DFT results

Crystal	Space group	Case	measured	Theory	Remark	Result
tetragonal SrLu2Y9Zn2S10	P4/nmm	-	-	r²SCAN	-	total magnetic moment per atom 0.00 μB/atom
HfTe3	P21/m	(10-3) surface	-	vdW-DF-cx	perhaps lowered by a distortion	surface formation energy 0.35 J/m²
tetragonal Y2Bi4O8Te	P42/mcm	-	-	r2SCAN+rVV10	-	heat of formation -2.05 eV/atom
SnHPO3	P-1	-	-	HSE06	-	calculated band gap Eg 4.26 eV
trigonal Zr7C3S6	P-31m	-	-	r²SCAN	-	total magnetic moment per atom 0.00 μB/atom
IrAsSe	Pmn21	(120) surface	-	r2SCAN+rVV10	-	surface formation energy 1.67 J/m²
monoclinic ReBr3 (rhenium tribromide)	P21/m	-	-	r2SCAN+rVV10	-	volume per atom 29.5 Å3/atom
triclinic GeV2O6	P-1	-	-	r2SCAN+U	-	volumetric strain ΔV/V0 due to filling with Li 4.0 %; average open-circuit voltage (OCV) for Li insertion 2.98 V; energy above the convex hull of competing phases when fully loaded with lithium 36 meV per atom; avg. E_bind per interstitial Li atom 2.98 eV
trigonal Ra3Hf8N12	P-3m1	-	-	r²SCAN	-	shear elastic modulus 98 GPa; Young modulus 242 GPa
triclinic Zn8Ga4NbSb3N16	P1	-	-	HSEsol	-	density 6.36 g cm⁻³; energy above the convex hull of competing phases 22 meV per atom
NaAgAl2F8	Amm2	-	-	an optimally tuned hybrid (PBE-based)	-	tuned percentage of short-range HF exchange 48.6 %; mean-square spread of the Wannier orbital chosen for optimal tuning 1.72 Å²
trigonal Pt8Pb	P-3m1	no spin	-	r²SCAN	-	heat of formation -0.02 eV/atom
monoclinic Ba16TiOsW6O40	Cm	-	-	r²SCAN	-	compression modulus 77 GPa
monoclinic AgCuSb2S4	P21/m	-	-	r2SCAN+D4	-	compression modulus 48 GPa
TaNbRe2	Fm-3m	(111) surface	-	GGA-PBEsol	-	surface formation energy 3.65 J/m²
tetragonal Ba4NbBi4	P42/nmc	-	-	r2SCAN+rVV10	-	total magnetic moment per atom 0.11 μB/atom
In17RuWMo2O36	P1	-	-	r²SCAN	-	volume per atom 12.3 Å3/atom
monoclinic Ca2P2O7 (calcium pyrophosphate)	C2/c	-	Ca2P2O7 (phase not stated): optical gap = 8.3 eV	HSE06	-	calculated band gap Eg 7.31 eV
hexagonal PrPdSb(0001) slab	P63/mmc	-	-	r²SCAN	-	surface formation energy 1.18 J/m²
trigonal Ba3Lu2WO9	P-3m1	-	-	r²SCAN	-	volume per atom 15.0 Å3/atom
Ca2ZrO4	Pbca	(110) surface	-	r²SCAN	-	surface formation energy 1.25 J/m²
orthorhombic MgAlSbTe	Pca21	-	-	r2SCAN+rVV10	-	shear elastic modulus 20 GPa; Young modulus 53 GPa
monoclinic Zn23Cr7TiSnN32	Cm	-	-	r²SCAN	-	density 5.61 g cm⁻³; energy above the convex hull of competing phases 24 meV per atom; atomisation energy per atom 3.71 eV/atom
CuAu-I ordered InGaAs2	P-4m2	-	-	r2SCAN with spin-orbit coupling	-	split-off energy Δ0 at the VBM in r²SCAN 0.338 eV; r2SCAN spin splitting at the valence band maximum 0.000 meV; linear spin-splitting coefficient at the valence band maximum (r2SCAN) 0.05 eV Å; Rashba-like share of the spin pattern at the top of the valence band (r2SCAN meta-GGA) 0.00 %; CBM spin splitting (r2SCAN) 0.000 meV
NaLuPt6Ag2B2	P6/mmm	(10-13) surface	-	r²SCAN	-	surface formation energy 1.40 J/m²
Ni2SiO4	Fd-3m	-	density = 5.351 g/cm³ (spinel, single crystal, 298 K)	B3LYP	-	calculated direct band gap 4.75 eV; density 5.21 g cm⁻³; energy above the convex hull of competing phases 30 meV per atom
orthorhombic InAl2AsP2	Cmc21	-	-	r2SCAN+rVV10	-	heat of formation -0.58 eV/atom
monoclinic TaPd10Cu4(001) slab	C2/m	slab: large	-	r²SCAN	-	O adsorption energy (r2SCAN) 1.51 eV; ΔE_OH* (r2SCAN) 0.64 eV; ΔE(O*) − ΔE(OH*) computed with r2SCAN 0.86 eV
orthorhombic SrHfO3 (strontium hafnate)	Pnma	-	density = 7.6 g/cm³ (orthorhombic perovskite)	r2SCAN+rVV10	-	density 7.71 g cm⁻³; energy above the convex hull of competing phases -51 meV per atom; atomisation energy per atom 7.15 eV/atom
monoclinic Nb2VC2	C2/m	-	-	r²SCAN	-	shear elastic modulus 138 GPa; Young modulus 346 GPa
orthorhombic Rb2CuVTe4	Fddd	-	-	r²SCAN	-	r2SCAN-calculated ε_inf 7.16
HfIrAs	Pnma	(112) surface	-	r²SCAN	-	surface formation energy 1.26 J/m²